DFT results

Sr3Cu8Sn4 (P63mc) by DFT (r2SCAN) => density 7.04 g/cm³, energy above the lowest-energy combination of other phases 53 meV/atom, atomization energy per atom 3.58 eV atom⁻¹, electronic DOS g(EF) 0.36 per eV per atom
O26 Si4 Sr3 Ta6 (P6̄2m) by DFT (r2SCAN) => density 5.91 g/cm³, energy above the lowest-energy combination of other phases 5 meV/atom, atomization energy per atom 6.94 eV atom⁻¹
Cd7 Hg8 Mo1 S8 Te8 (P1) by r2SCAN+rVV10 => density 6.60 g/cm³, atomization energy per atom 2.37 eV atom⁻¹
Ti₂GaN MAX phase by r2SCAN+rVV10 => density 5.82 g/cm³, energy above the lowest-energy combination of other phases -40 meV/atom, atomization energy per atom 5.78 eV atom⁻¹, electronic DOS g(EF) 0.40 per eV per atom [experimental value: density = 5.75 g/cm³ (theoretical density from lattice parameters)]